MgCu4Sn-type GdMgNi4 (210) surface by r²SCAN => surface energy σ 1.87 J m⁻²